{"compound": "Ba2PbFeO6", "space_group": "I4mm", "method": "r2SCAN", "total magnetic moment per atom [Bohr magnetons per atom]": 0.0}
{"compound": "Ba2As", "space_group": "Pnma", "method": "r2SCAN+rVV10", "total magnetic moment per atom [Bohr magnetons per atom]": 0.3}
{"compound": "CdMg4Te5", "space_group": "R3m", "method": "r2SCAN", "total magnetic moment per atom [Bohr magnetons per atom]": 0.0}
{"compound": "La2Y2Sc2O9", "space_group": "C2/m", "method": "PBE", "total magnetic moment per atom [Bohr magnetons per atom]": 0.0}
{"compound": "HfSe3", "space_group": "P21/m", "method": "r2SCAN+D3", "total magnetic moment per atom [Bohr magnetons per atom]": 0.0}
{"compound": "Al2H3O12P3", "space_group": "P1", "method": "r2SCAN", "total magnetic moment per atom [Bohr magnetons per atom]": 0.0}
{"compound": "ThCo2Si2", "space_group": "I4/mmm", "method": "r2SCAN", "total magnetic moment per atom [Bohr magnetons per atom]": 0.3}
{"compound": "BeF4Fe", "space_group": "I41/amd", "method": "r2SCAN+U", "total magnetic moment per atom [Bohr magnetons per atom]": 0.0}
{"compound": "MgZr5", "space_group": "R-3m", "method": "r2SCAN", "total magnetic moment per atom [Bohr magnetons per atom]": 0.0}
{"compound": "Mn2SSe", "space_group": "R-3m", "method": "HSE06", "total magnetic moment per atom [Bohr magnetons per atom]": 0.0}
{"compound": "O6PbTi2", "space_group": "P-31m", "method": "HSEsol", "total magnetic moment per atom [Bohr magnetons per atom]": 0.0}
{"compound": "barium manganese arsenide (BaMn2As2)", "space_group": "I4/mmm", "method": "PBE", "total magnetic moment per atom [Bohr magnetons per atom]": 0.0}
{"compound": "tetracalcium aluminoferrite (Ca2FeAlO5)", "space_group": "P1", "method": "r2SCAN", "total magnetic moment per atom [Bohr magnetons per atom]": 0.0}
{"compound": "nitrochlorobenzene (C6H4O2NCl)", "space_group": "P1", "method": "r2SCAN+D4", "total magnetic moment per atom [Bohr magnetons per atom]": 0.0}
{"compound": "CoCrO5P", "space_group": "C2/c", "method": "PBE+U", "total magnetic moment per atom [Bohr magnetons per atom]": 0.0}
{"compound": "O6OsSbTl2", "space_group": "Imm2", "method": "r2SCAN", "total magnetic moment per atom [Bohr magnetons per atom]": 0.0}
{"compound": "Ag3Gd", "space_group": "Pm-3m", "method": "r2SCAN", "total magnetic moment per atom [Bohr magnetons per atom]": 0.0}
{"compound": "AgCrP2Se6", "space_group": "Fdd2", "method": "PBE", "total magnetic moment per atom [Bohr magnetons per atom]": 0.3}
{"compound": "Cu4MnTe4", "space_group": "I-42m", "method": "r2SCAN", "total magnetic moment per atom [Bohr magnetons per atom]": 0.4}
{"compound": "BiHfLiO", "space_group": "P4/nmm", "method": "HSE06", "total magnetic moment per atom [Bohr magnetons per atom]": 0.0}
{"compound": "Mn3W2Cl12", "space_group": "C2/m", "method": "r2SCAN+U+rVV10", "total magnetic moment per atom [Bohr magnetons per atom]": 0.9}
{"compound": "NaCa2AuO4", "space_group": "P4/m", "method": "r2SCAN", "total magnetic moment per atom [Bohr magnetons per atom]": 0.0}
{"compound": "cobalt trifluoride (CoF3)", "space_group": "Fd-3m", "method": "r2SCAN+rVV10", "total magnetic moment per atom [Bohr magnetons per atom]": 0.2}
{"compound": "Fe2Na3O4", "space_group": "C2/c", "method": "r2SCAN", "total magnetic moment per atom [Bohr magnetons per atom]": 0.0}
{"compound": "half-Heusler BeLiN", "method": "r2SCAN", "total magnetic moment per atom [Bohr magnetons per atom]": 0.0}
{"compound": "ClHO3Si2", "space_group": "R3", "method": "r2SCAN+rVV10", "total magnetic moment per atom [Bohr magnetons per atom]": 0.0}
{"compound": "P3Tc", "space_group": "P21/m", "method": "r2SCAN", "total magnetic moment per atom [Bohr magnetons per atom]": 0.0}
{"compound": "As2S2Se", "space_group": "Cc", "method": "r2SCAN+rVV10", "total magnetic moment per atom [Bohr magnetons per atom]": 0.0}
{"compound": "Cr2N3V", "space_group": "R-3m", "method": "PBE", "total magnetic moment per atom [Bohr magnetons per atom]": 0.0}
{"compound": "BeCl4LiRb", "space_group": "Ama2", "method": "PBE", "total magnetic moment per atom [Bohr magnetons per atom]": 0.0}
{"compound": "YCuGeS3", "space_group": "Cmcm", "method": "HSE06", "total magnetic moment per atom [Bohr magnetons per atom]": 0.0}
{"compound": "CdIBr", "space_group": "P3m1", "method": "r2SCAN+rVV10", "total magnetic moment per atom [Bohr magnetons per atom]": 0.0}